Simulation summary

According to r²SCAN, 3R-CaGe₂ has a rms displacement along one axis at 0 K (Ca) of 0.052 Å and a rms displacement along one axis at 0 K (Ge) of 0.042 Å.
According to r2SCAN+SOC, ZrP₂S₆ (P4₂/m) has a undoped conductivity over relaxation time (900 K) of 6.1e-05 ×10¹⁸ per Ω m s.
According to r²SCAN, ordered Hf₀.₈₇₅Ti₀.₁₂₅O₂ (P-1) (at a temperature of 600 K) has a lattice thermal conductivity within one 100 nm grain (a) of 3.0 W/(m K), a lattice thermal conductivity within one 100 nm grain (b) of 2.8 W/(m K) and a lattice thermal conductivity within one 100 nm grain (c) of 2.7 W/(m K).
According to r²SCAN, Mn₅Ge₃ (P6₃/mcm) (remark: without LO-TO splitting) has a top optical phonon of 347 cm⁻¹.
At the r2SCAN and HSE06 level, Ag2F3 (C2/c) shows an electronic permittivity of 3.63, an ionic permittivity of 6.96, a refractive index of 1.91, a birefringence of 0.310, a reflectance below the gap of 0.097 and an electronic polarisability of 8.15 Å³ per formula unit.
At the r²SCAN level, CaTeO3 (P21) shows a largest shear thickness coupling k2 of 2.1 %, a largest clamped film e31f of 0.26 C/m² and a largest harvesting figure of 0.83 GPa.
According to r2SCAN+U, CaNiSi₂O₆ (C2/c) (at a temperature of 600 K) has a lattice thermal conductivity (a) of 3.6 W/(m K), a lattice thermal conductivity (b) of 3.2 W/(m K) and a lattice thermal conductivity (c) of 5.7 W/(m K).
According to r²SCAN, AgScW2O8 (C2/c) has a rms displacement at 298 K (W, a) of 0.076 Å, a rms displacement at 298 K (W, b) of 0.075 Å, a rms displacement at 298 K (W, c) of 0.060 Å, a rms displacement at 298 K (O, a) of 0.090 Å, a rms displacement at 298 K (O, b) of 0.096 Å and a rms displacement at 298 K (O, c) of 0.086 Å.
At the PBEsol+SOC level, Mg₂IrAg₂ (I4/mmm) shows a highest phonon energy of 40 meV.
According to r²SCAN, Hf5Si3 (P63/mcm) (at 600 K) has a frequency below which heat is carried (50%) of 66 cm-1 and a frequency below which heat is carried (90%) of 170 cm-1.
At the r²SCAN level, Cu₃Mo₂O₈(OH)₂ (P-1) (at a temperature of 300 K) shows a cubic forces at classical thermal displacements percent of harmonic of 17, a four phonon percent of heat carrying phonons scattering of 22 and a tunnelling percent of conductivity of 18.
According to HSE06+SOC, free carriers (electrons) in BaSi (Cmcm) has a highest power factor over relaxation time (300 K) of 0.58 ×10¹⁰ W/(m K² s), a highest power factor over relaxation time (600 K) of 4.6 ×10¹⁰ W/(m K² s) and a highest power factor over relaxation time (900 K) of 11 ×10¹⁰ W/(m K² s).
According to r²SCAN, pyrochlore Gd₂Zr₂O₇ has a mean on site force constant (Gd) of 161 N/m, a mean on site force constant (Zr) of 343 N/m and a mean on site force constant (O) of 183 N/m.
At the HSE06+SOC level, free carriers (electrons) in Ag₂CdGeTe₂Se₂ (Fmm2) shows a highest power factor over relaxation time (with a coefficient of at least 100 microvolt per K, 300 K) of 1.0 ×10¹⁰ W/(m K² s), a highest power factor over relaxation time (with a coefficient of at least 100 microvolt per K, 600 K) of 3.7 ×10¹⁰ W/(m K² s) and a highest power factor over relaxation time (with a coefficient of at least 100 microvolt per K, 900 K) of 16 ×10¹⁰ W/(m K² s).
At the r2SCAN+rVV10 level, AgMg2InTe4 (I-42m) shows a mean on site force constant (Ag) of 48 N/m, a mean on site force constant (Mg) of 80 N/m, a mean on site force constant (In) of 118 N/m and a mean on site force constant (Te) of 102 N/m.
At the HSE06+SOC level, electrons in Bi2In4S9 (P21/m) shows a Seebeck coefficient at 300 K (doping 1e+18 per cm³) of -543 μV/K, a Seebeck coefficient at 300 K (doping 1e+19 per cm³) of -346 μV/K, a Seebeck coefficient at 300 K (doping 1e+20 per cm³) of -159 μV/K and a Seebeck coefficient at 300 K (doping 1e+21 per cm³) of -6 μV/K.
At the HSE06+SOC level, Ag2HgSnSe2S2 (Fmm2) shows a undoped carriers of each sign (300 K) of 3.6e+13 per cm³, a undoped carriers of each sign (600 K) of 4.2e+16 per cm³ and a undoped carriers of each sign (900 K) of 6.4e+17 per cm³.
At the r²SCAN level, RbSO₄F (P-1) shows an electron Frohlich coupling of 17.6 and a mean longitudinal polar phonon of 24 meV.
At the HSE06+SOC level, LaTeCl (P4/nmm) shows a undoped carriers of each sign (600 K) of 5.6e+15 per cm³ and a undoped carriers of each sign (900 K) of 2e+17 per cm³.
At the r²SCAN level, γ-Ag₃SI shows a powder d of 18.3 pm/V, a largest d with pump and harmonic polarised alike of 31.6 pm/V and a Miller ratio of 0.071 pm/V.
At the HSE06+SOC level, free carriers (electrons) in Ba₃GeO (Pnma) shows a highest power factor over relaxation time (300 K) of 4.5 ×10¹⁰ W/(m K² s), a highest power factor over relaxation time (600 K) of 15 ×10¹⁰ W/(m K² s) and a highest power factor over relaxation time (900 K) of 26 ×10¹⁰ W/(m K² s).
At the r²SCAN level, SrZrSi3O9 (P-6c2) (at 600 K) shows a cubic forces at classical thermal displacements percent of harmonic of 19, a four phonon percent of heat carrying phonons scattering of 14 and a tunnelling percent of conductivity of 34.
According to r²SCAN, YWN₃ (Pm) has a highest phonon frequency of 1017 cm-1, a highest longitudinal phonon frequency at gamma of 1017 cm-1, a mean phonon frequency of 396 cm-1, a Debye temperature of the mean phonon frequency of 759 K, a widest phonon gap of 79 cm-1 and a zero point energy of 73.6 meV/atom.
At the r2SCAN+SOC level, free holes in Zn₂SiO₄-II (remark: The holes are so heavy that they may hop rather than move in bands, which the calculation assumes) shows a Seebeck coefficient at 300 K (doping 1e+18 per cm³) of 804 μV/K, a Seebeck coefficient at 300 K (doping 1e+19 per cm³) of 605 μV/K, a Seebeck coefficient at 300 K (doping 1e+20 per cm³) of 407 μV/K and a Seebeck coefficient at 300 K (doping 1e+21 per cm³) of 211 μV/K.